Relaxed structures from a DFT study of these cases:
- cleavage on the (11-22) plane of AlN (P63mc); wurtzite structure
- the (11-22) surface of AlN (P63mc); wurtzite structure, a corrugated cut whose sides interlock by 0.31 Å, with Al outermost on one side and N on the other

They can include metastable forms, forms that only their symmetry keeps from distorting, and reference structures, such as a clean host or a free molecule. Many lattices were held, and may come from another functional. Learned potentials proposed many of the starting structures, and made any amorphous part.

A slab (28 Al and 28 N atoms), relaxed in r2SCAN with the first 14 atoms held:
56
Lattice="5.3778 0 0 0 5.8647 0 0 0 30.9" pbc="T T F"
N 3.585 2.534 13.84
N 4.481 5.467 13.84
Al 0.896 0.102 14.152
Al 1.793 3.034 14.152
N 0.896 1.713 15.157
N 1.793 4.645 15.157
Al 4.481 2.212 15.469
Al 3.585 5.145 15.469
N 3.585 0.891 16.474
N 4.481 3.823 16.474
Al 1.793 1.39 16.786
Al 0.896 4.323 16.786
N 0.896 0.069 17.791
N 1.793 3.001 17.791
Al 0.663 4.939 6.521
N 0.829 0.725 7.234
N 1.849 3.827 7.27
Al 3.578 4.234 7.562
Al 4.62 1.263 7.793
N 4.488 2.912 8.568
N 3.585 5.847 8.586
Al 1.779 0.44 8.824
Al 0.961 3.389 8.841
N 1.79 2.05 9.868
N 0.895 4.991 9.898
Al 3.567 2.566 10.216
Al 4.493 5.484 10.23
N 4.479 1.245 11.202
N 3.58 4.171 11.208
Al 0.898 1.745 11.509
Al 1.787 4.681 11.521
N 1.793 0.426 12.519
N 0.896 3.353 12.518
Al 3.584 0.925 12.843
Al 4.484 3.853 12.844
Al 4.485 0.573 18.121
Al 3.588 3.497 18.106
N 4.489 2.192 19.121
N 3.593 5.097 19.101
Al 0.904 2.707 19.432
Al 1.804 5.593 19.413
N 1.811 1.357 20.354
N 0.913 4.305 20.486
Al 4.464 4.752 20.749
Al 3.57 1.877 20.761
N 4.483 0.515 21.681
N 3.562 3.467 21.786
Al 0.864 1 21.891
Al 1.791 4.021 22.193
N 0.874 2.565 23.006
N 1.851 5.746 23.107
Al 3.85 0.175 23.426
Al 4.502 3.106 23.466
Al 1.867 1.519 24.104
N 3.591 1.769 24.334
N 4.812 4.74 24.281

A slab (28 Al and 28 N atoms), relaxed in r2SCAN with the first 16 atoms held:
56
Lattice="5.3778 0 0 0 5.8647 0 0 0 29.9" pbc="T T F"
N 3.585 2.534 12.835
N 4.481 5.467 12.835
Al 0.896 0.102 13.147
Al 1.793 3.034 13.147
N 0.896 1.713 14.152
N 1.793 4.645 14.152
Al 4.481 2.212 14.464
Al 3.585 5.145 14.464
N 3.585 0.891 15.469
N 4.481 3.823 15.469
Al 1.793 1.39 15.781
Al 0.896 4.323 15.781
N 0.896 0.069 16.786
N 1.793 3.001 16.786
Al 4.481 0.568 17.098
Al 3.585 3.501 17.098
N 0.99 0.928 6.256
N 1.698 3.861 6.256
Al 4.687 1.237 6.747
Al 3.379 4.169 6.747
N 4.431 2.887 7.538
N 3.636 5.819 7.538
Al 1.801 0.463 7.815
Al 0.888 3.395 7.815
N 1.781 2.067 8.893
N 0.907 4.999 8.893
Al 3.548 2.561 9.219
Al 4.519 5.493 9.219
N 4.475 1.248 10.195
N 3.591 4.18 10.195
Al 0.898 1.745 10.509
Al 1.791 4.677 10.509
N 1.792 0.422 11.52
N 0.897 3.354 11.52
Al 3.58 0.923 11.834
Al 4.486 3.855 11.834
N 4.481 2.179 18.099
N 3.586 5.112 18.099
Al 0.893 2.678 18.412
Al 1.796 5.61 18.412
N 1.793 1.357 19.421
N 0.896 4.29 19.421
Al 3.59 1.859 19.741
Al 4.477 4.791 19.741
N 4.482 0.537 20.726
N 3.585 3.469 20.726
Al 0.879 1.022 21.025
Al 1.81 3.955 21.025
N 0.877 2.649 22.057
N 1.812 5.581 22.057
Al 3.629 0.218 22.426
Al 4.438 3.151 22.426
N 3.566 1.821 23.299
N 4.5 4.753 23.299
Al 1.873 2.189 23.539
Al 0.815 5.121 23.539

A slab (28 Al and 28 N atoms), relaxed in r2SCAN with the first 14 atoms held:
56
Lattice="5.3778 0 0 0 5.8647 0 0 0 30.9" pbc="T T F"
N 3.585 2.534 13.84
N 4.481 5.467 13.84
Al 0.896 0.102 14.152
Al 1.793 3.034 14.152
N 0.896 1.713 15.157
N 1.793 4.645 15.157
Al 4.481 2.212 15.469
Al 3.585 5.145 15.469
N 3.585 0.891 16.474
N 4.481 3.823 16.474
Al 1.793 1.39 16.786
Al 0.896 4.323 16.786
N 0.896 0.069 17.791
N 1.793 3.001 17.791
Al 0.628 4.955 6.525
N 0.829 0.747 7.24
N 1.845 3.87 7.284
Al 3.588 4.262 7.529
Al 4.618 1.285 7.789
N 3.586 0.006 8.596
N 4.484 2.932 8.575
Al 1.778 0.446 8.811
Al 0.96 3.401 8.832
N 1.787 2.063 9.876
N 0.894 5.005 9.91
Al 3.565 2.577 10.2
Al 4.49 5.496 10.217
N 4.478 1.258 11.21
N 3.579 4.182 11.214
Al 0.899 1.748 11.5
Al 1.785 4.686 11.514
N 1.79 0.431 12.534
N 0.899 3.356 12.533
Al 3.583 0.925 12.827
Al 4.484 3.852 12.827
Al 4.481 0.563 18.099
Al 3.589 3.492 18.091
N 4.483 2.181 19.129
N 3.594 5.094 19.118
Al 0.9 2.696 19.405
Al 1.8 5.583 19.4
N 1.81 1.358 20.361
N 0.91 4.283 20.468
Al 3.572 1.841 20.743
Al 4.475 4.76 20.748
N 4.471 0.51 21.725
N 3.576 3.465 21.804
Al 0.867 1.022 21.888
Al 1.776 3.97 22.155
N 0.864 2.584 23.051
N 1.712 5.641 23.059
Al 4.44 2.923 23.385
Al 4.217 0.244 23.594
Al 1.768 1.399 24.218
N 0.604 5.79 24.187
N 3.525 1.733 24.401

A slab (28 Al and 28 N atoms), relaxed in r2SCAN with the first 16 atoms held:
56
Lattice="5.3778 0 0 0 5.8647 0 0 0 29.9" pbc="T T F"
N 3.585 2.534 12.835
N 4.481 5.467 12.835
Al 0.896 0.102 13.147
Al 1.793 3.034 13.147
N 0.896 1.713 14.152
N 1.793 4.645 14.152
Al 4.481 2.212 14.464
Al 3.585 5.145 14.464
N 3.585 0.891 15.469
N 4.481 3.823 15.469
Al 1.793 1.39 15.781
Al 0.896 4.323 15.781
N 0.896 0.069 16.786
N 1.793 3.001 16.786
Al 4.481 0.568 17.098
Al 3.585 3.501 17.098
N 1.026 0.139 6.306
N 1.526 4.482 6.356
Al 3.353 4.233 6.637
Al 4.812 0.991 6.699
N 4.433 2.798 7.362
N 3.669 5.774 7.637
Al 0.796 3.529 7.812
Al 1.857 0.37 7.92
N 1.738 2.096 8.75
N 0.881 4.993 9.006
Al 3.546 2.543 9.141
Al 4.508 5.486 9.297
N 4.454 1.266 10.185
N 3.581 4.132 10.186
Al 0.888 1.753 10.477
Al 1.802 4.659 10.565
N 1.796 0.436 11.495
N 0.898 3.332 11.513
Al 4.487 3.84 11.846
Al 3.58 0.938 11.854
N 4.477 2.163 18.077
N 3.582 5.129 18.093
Al 0.882 2.668 18.432
Al 1.787 5.631 18.423
N 0.873 4.309 19.35
N 1.766 1.346 19.458
Al 3.575 1.811 19.718
Al 4.489 4.83 19.758
N 3.558 3.455 20.608
N 4.471 0.551 20.835
Al 1.813 3.982 20.925
Al 0.919 1.071 21.202
N 0.85 2.808 21.982
N 1.77 5.5 22.094
Al 4.407 2.929 22.173
Al 3.544 0.172 22.593
Al 0.85 4.326 23.282
N 3.625 1.808 23.4
N 4.37 4.498 23.379
Al 3.123 3.319 24.228

A slab (28 Al and 28 N atoms, net moment 0.4 μB), relaxed in r2SCAN with the first 12 atoms held:
56
Lattice="5.3778 0 0 0 5.8647 0 0 0 31.3" pbc="T T F"
N 0.896 1.713 14.152
N 1.793 4.645 14.152
Al 4.481 2.212 14.464
Al 3.585 5.145 14.464
N 3.585 0.891 15.469
N 4.481 3.823 15.469
Al 1.793 1.39 15.781
Al 0.896 4.323 15.781
N 0.896 0.069 16.786
N 1.793 3.001 16.786
Al 4.481 0.568 17.098
Al 3.585 3.501 17.098
N 0.948 1.676 6.583
Al 4.535 1.484 6.775
N 3.589 0.173 7.528
N 4.412 3.043 7.679
Al 1.841 0.603 7.86
Al 0.853 3.264 7.893
N 0.959 5.005 8.731
N 1.813 2.125 9.034
Al 4.491 5.473 9.058
Al 3.585 2.59 9.265
N 4.501 1.222 10.21
N 3.609 4.231 10.214
Al 1.797 4.685 10.441
Al 0.877 1.754 10.565
N 1.786 0.412 11.521
N 0.891 3.395 11.528
Al 3.585 0.907 11.808
Al 4.479 3.882 11.829
N 3.587 2.536 12.838
N 4.478 5.476 12.863
Al 0.895 0.093 13.131
Al 1.796 3.04 13.129
N 4.484 2.173 18.121
N 3.586 5.118 18.121
Al 0.897 2.677 18.41
Al 1.788 5.603 18.397
N 1.786 1.339 19.425
N 0.892 4.298 19.448
Al 3.577 1.826 19.719
Al 4.472 4.801 19.733
N 3.573 3.459 20.69
N 4.461 0.531 20.813
Al 0.904 0.978 21.035
Al 1.809 3.953 21.053
N 0.887 2.597 22.008
N 1.819 5.564 22.116
Al 4.513 3.098 22.22
Al 3.606 0.27 22.504
N 3.533 1.983 23.415
N 4.504 4.701 23.396
Al 1.611 2.141 23.677
Al 0.931 5.107 23.749
Al 3.464 3.598 24.416
N 1.714 3.735 24.678

A slab (28 Al and 28 N atoms, net moment 2 μB), relaxed in r2SCAN with the first 14 atoms held:
56
Lattice="5.3778 0 0 0 5.8647 0 0 0 30.9" pbc="T T F"
N 3.585 2.534 13.84
N 4.481 5.467 13.84
Al 0.896 0.102 14.152
Al 1.793 3.034 14.152
N 0.896 1.713 15.157
N 1.793 4.645 15.157
Al 4.481 2.212 15.469
Al 3.585 5.145 15.469
N 3.585 0.891 16.474
N 4.481 3.823 16.474
Al 1.793 1.39 16.786
Al 0.896 4.323 16.786
N 0.896 0.069 17.791
N 1.793 3.001 17.791
Al 0.664 4.933 6.523
N 0.821 0.716 7.234
N 1.843 3.814 7.266
Al 3.567 4.23 7.569
Al 4.614 1.26 7.793
N 4.483 2.909 8.568
N 3.58 5.844 8.586
Al 1.773 0.438 8.824
Al 0.957 3.387 8.84
N 1.786 2.048 9.867
N 0.892 4.989 9.898
Al 3.563 2.564 10.217
Al 4.49 5.483 10.23
N 4.477 1.244 11.202
N 3.577 4.169 11.208
Al 0.896 1.743 11.509
Al 1.785 4.68 11.521
N 1.792 0.426 12.519
N 0.895 3.351 12.518
Al 3.583 0.925 12.843
Al 4.483 3.853 12.844
Al 4.486 0.573 18.121
Al 3.588 3.497 18.106
N 4.491 2.194 19.121
N 3.594 5.097 19.104
Al 0.907 2.709 19.432
Al 1.805 5.595 19.414
N 1.815 1.363 20.352
N 0.918 4.303 20.485
Al 4.472 4.751 20.75
Al 3.575 1.874 20.757
N 4.495 0.517 21.68
N 3.567 3.467 21.798
Al 0.877 1.001 21.896
Al 1.788 4.037 22.203
N 0.873 2.576 23.024
N 1.859 5.757 23.079
Al 3.763 0.173 23.379
Al 4.48 3.008 23.478
Al 1.867 1.513 24.109
N 4.58 4.666 24.267
N 3.593 1.715 24.375

A slab (28 Al and 28 N atoms, net moment 2.8 μB), relaxed in r2SCAN with the first 16 atoms held:
56
Lattice="5.3778 0 0 0 5.8647 0 0 0 29.9" pbc="T T F"
N 3.585 2.534 12.835
N 4.481 5.467 12.835
Al 0.896 0.102 13.147
Al 1.793 3.034 13.147
N 0.896 1.713 14.152
N 1.793 4.645 14.152
Al 4.481 2.212 14.464
Al 3.585 5.145 14.464
N 3.585 0.891 15.469
N 4.481 3.823 15.469
Al 1.793 1.39 15.781
Al 0.896 4.323 15.781
N 0.896 0.069 16.786
N 1.793 3.001 16.786
Al 4.481 0.568 17.098
Al 3.585 3.501 17.098
N 0.912 0.859 6.264
N 1.776 3.791 6.264
Al 4.646 1.25 6.755
Al 3.42 4.183 6.755
N 4.456 2.899 7.554
N 3.61 5.832 7.554
Al 1.775 0.461 7.813
Al 0.914 3.393 7.813
N 1.788 2.062 8.891
N 0.901 4.994 8.891
Al 3.554 2.564 9.219
Al 4.512 5.496 9.219
N 4.478 1.249 10.199
N 3.588 4.181 10.199
Al 0.9 1.745 10.507
Al 1.789 4.678 10.507
N 1.792 0.422 11.521
N 0.897 3.354 11.521
Al 3.581 0.922 11.832
Al 4.485 3.855 11.832
N 4.48 2.179 18.102
N 3.586 5.112 18.102
Al 0.893 2.678 18.41
Al 1.796 5.61 18.41
N 1.794 1.358 19.42
N 0.895 4.291 19.42
Al 3.591 1.857 19.741
Al 4.476 4.79 19.741
N 4.482 0.534 20.73
N 3.585 3.467 20.73
Al 0.879 1.022 21.02
Al 1.81 3.954 21.02
N 0.872 2.65 22.051
N 1.817 5.582 22.051
Al 3.635 0.214 22.432
Al 4.432 3.147 22.432
N 3.568 1.815 23.312
N 4.499 4.747 23.312
Al 1.871 2.175 23.522
Al 0.818 5.107 23.522

A slab (28 Al and 28 N atoms, net moment 0.6 μB), relaxed in r2SCAN with the first 14 atoms held:
56
Lattice="5.3778 0 0 0 5.8647 0 0 0 30.9" pbc="T T F"
N 3.585 2.534 13.84
N 4.481 5.467 13.84
Al 0.896 0.102 14.152
Al 1.793 3.034 14.152
N 0.896 1.713 15.157
N 1.793 4.645 15.157
Al 4.481 2.212 15.469
Al 3.585 5.145 15.469
N 3.585 0.891 16.474
N 4.481 3.823 16.474
Al 1.793 1.39 16.786
Al 0.896 4.323 16.786
N 0.896 0.069 17.791
N 1.793 3.001 17.791
Al 0.64 4.956 6.526
N 0.83 0.745 7.24
N 1.849 3.862 7.279
Al 3.586 4.262 7.539
Al 4.62 1.286 7.79
N 3.588 0.007 8.594
N 4.487 2.934 8.575
Al 1.78 0.451 8.815
Al 0.964 3.404 8.833
N 1.789 2.066 9.875
N 0.896 5.007 9.908
Al 3.567 2.579 10.204
Al 4.492 5.497 10.219
N 4.479 1.259 11.209
N 3.58 4.184 11.213
Al 0.9 1.75 11.502
Al 1.786 4.687 11.515
N 1.791 0.432 12.532
N 0.899 3.358 12.53
Al 3.584 0.925 12.83
Al 4.484 3.853 12.83
Al 4.481 0.563 18.103
Al 3.589 3.491 18.095
N 4.482 2.179 19.128
N 3.592 5.093 19.116
Al 0.898 2.695 19.408
Al 1.798 5.583 19.403
N 1.808 1.357 20.36
N 0.908 4.282 20.466
Al 3.57 1.84 20.747
Al 4.473 4.759 20.75
N 4.47 0.507 21.725
N 3.573 3.462 21.8
Al 0.864 1.024 21.891
Al 1.776 3.972 22.156
N 0.86 2.588 23.049
N 1.713 5.644 23.055
Al 4.435 2.932 23.39
Al 4.218 0.243 23.598
Al 1.768 1.403 24.215
N 0.609 5.794 24.188
N 3.524 1.734 24.4

A slab (28 Al and 28 N atoms, net moment 0.9 μB), relaxed in r2SCAN with the first 16 atoms held:
56
Lattice="5.3778 0 0 0 5.8647 0 0 0 29.9" pbc="T T F"
N 3.585 2.534 12.835
N 4.481 5.467 12.835
Al 0.896 0.102 13.147
Al 1.793 3.034 13.147
N 0.896 1.713 14.152
N 1.793 4.645 14.152
Al 4.481 2.212 14.464
Al 3.585 5.145 14.464
N 3.585 0.891 15.469
N 4.481 3.823 15.469
Al 1.793 1.39 15.781
Al 0.896 4.323 15.781
N 0.896 0.069 16.786
N 1.793 3.001 16.786
Al 4.481 0.568 17.098
Al 3.585 3.501 17.098
N 1.016 0.144 6.314
N 1.513 4.497 6.364
Al 3.356 4.256 6.601
Al 4.8 0.992 6.702
N 4.424 2.802 7.357
N 3.659 5.78 7.646
Al 0.786 3.534 7.812
Al 1.848 0.369 7.924
N 1.73 2.099 8.751
N 0.872 4.995 9.013
Al 3.54 2.549 9.13
Al 4.499 5.491 9.297
N 4.449 1.274 10.185
N 3.576 4.134 10.188
Al 0.885 1.754 10.475
Al 1.798 4.659 10.565
N 1.795 0.438 11.499
N 0.895 3.332 11.518
Al 3.579 0.939 11.849
Al 4.484 3.84 11.841
N 4.479 2.162 18.08
N 3.584 5.129 18.098
Al 0.884 2.667 18.429
Al 1.789 5.631 18.42
N 0.878 4.308 19.351
N 1.769 1.346 19.46
Al 3.579 1.809 19.715
Al 4.494 4.829 19.757
N 3.566 3.452 20.609
N 4.477 0.552 20.838
Al 1.822 3.979 20.921
Al 0.927 1.069 21.199
N 0.86 2.807 21.985
N 1.778 5.498 22.093
Al 4.414 2.918 22.169
Al 3.552 0.168 22.592
Al 0.855 4.323 23.269
N 3.636 1.801 23.403
N 4.377 4.494 23.381
Al 3.143 3.311 24.229

A slab (28 Al and 28 N atoms, net moment 2 μB), relaxed in r2SCAN with the first 12 atoms held:
56
Lattice="5.3778 0 0 0 5.8647 0 0 0 31.3" pbc="T T F"
N 0.896 1.713 14.152
N 1.793 4.645 14.152
Al 4.481 2.212 14.464
Al 3.585 5.145 14.464
N 3.585 0.891 15.469
N 4.481 3.823 15.469
Al 1.793 1.39 15.781
Al 0.896 4.323 15.781
N 0.896 0.069 16.786
N 1.793 3.001 16.786
Al 4.481 0.568 17.098
Al 3.585 3.501 17.098
N 0.952 1.675 6.582
Al 4.539 1.483 6.775
N 3.593 0.172 7.527
N 4.416 3.043 7.678
Al 1.845 0.602 7.86
Al 0.857 3.262 7.892
N 0.962 5.004 8.729
N 1.817 2.124 9.033
Al 4.494 5.472 9.058
Al 3.589 2.589 9.264
N 4.504 1.221 10.21
N 3.612 4.231 10.214
Al 1.8 4.685 10.44
Al 0.88 1.754 10.564
N 1.788 0.411 11.521
N 0.894 3.395 11.528
Al 3.588 0.906 11.807
Al 4.482 3.881 11.829
N 3.588 2.535 12.838
N 4.479 5.475 12.863
Al 0.897 0.093 13.131
Al 1.797 3.04 13.129
N 4.482 2.173 18.122
N 3.585 5.118 18.121
Al 0.895 2.677 18.409
Al 1.787 5.603 18.397
N 1.783 1.339 19.426
N 0.889 4.299 19.448
Al 3.574 1.827 19.719
Al 4.469 4.801 19.734
N 3.57 3.46 20.69
N 4.457 0.531 20.814
Al 0.899 0.979 21.035
Al 1.805 3.953 21.053
N 0.881 2.598 22.008
N 1.812 5.564 22.117
Al 4.506 3.098 22.221
Al 3.599 0.271 22.504
N 3.525 1.984 23.415
N 4.497 4.702 23.398
Al 1.604 2.143 23.679
Al 0.924 5.108 23.75
Al 3.455 3.599 24.417
N 1.705 3.736 24.68
